Computed values

* Ru7B3 (P63mc): DFT-r2SCAN room-temperature resistivity 140.0 uOhm cm
* BaSrPdAg (Amm2): DFT-r2SCAN room-temperature resistivity 19.0 uOhm cm
* Sc3Se4 (Cmmm): DFT-r2SCAN room-temperature resistivity 28.0 uOhm cm
* Heusler Ru2TiGa (Fm-3m): DFT-r2SCAN room-temperature resistivity 25.0 uOhm cm
* Mg2PtAg (Fm-3m): PBEsol + SOC room-temperature resistivity 5.5 uOhm cm
* ScNi4Cd (F-43m): DFT-r2SCAN room-temperature resistivity 12.0 uOhm cm
* V2CAs (P63/mmc): DFT-r2SCAN room-temperature resistivity 29.0 uOhm cm [lab value: resistivity = 130 μΩ cm (300 K)]
* SrMgIn3 (I-4m2): DFT-r2SCAN room-temperature resistivity 19.0 uOhm cm
* Ca2NiSi3 (Fmmm): DFT-r2SCAN room-temperature resistivity 27.0 uOhm cm
* Mg4IrCu (I422): PBEsol + SOC room-temperature resistivity 21.0 uOhm cm
* MgRhB (P6222): DFT-r2SCAN room-temperature resistivity 130.0 uOhm cm
* antiperovskite Ni3InN: DFT-r2SCAN room-temperature resistivity 25.0 uOhm cm
* Sc3As2Te (P63/mmc): PBEsol + SOC room-temperature resistivity 20.0 uOhm cm
* Ta3Sn (Pm-3n): DFT-r2SCAN room-temperature resistivity 150.0 uOhm cm
* hexagonal close-packed Al: DFT-r2SCAN room-temperature resistivity 2.4 uOhm cm [lab value: Al (fcc, Fm-3m): resistivity = 2.7 μΩ cm (bulk)]
* LuB2C2 (P4/mbm): DFT-r2SCAN room-temperature resistivity 19.0 uOhm cm